We ran r²SCAN on an O atom (bonded to 1 In and 2 Ga; 3.90 Å from the defect) at interstitial H (charge +1; as a hydroxyl; nearest metals Ga at 2.5 Å, Zn at 2.5 Å, Ga at 2.7 Å, Ga at 3.4 Å and In at 3.4 Å) in a-InGaZnO4 (cooling rate 270 K/ps) (remark: not checked against measurements; a learned potential made the glass; without the cell's charged background, about 0.2 eV higher per unit of positive charge; with the core hole its sign may differ) and found that its initial-state contribution to the O 1s binding energy shift from the average over O atoms in the defect-free film is 0.21 eV and its initial-state oxygen 1s core-electron binding energy minus that of the same atom without the defect is 0.18 eV.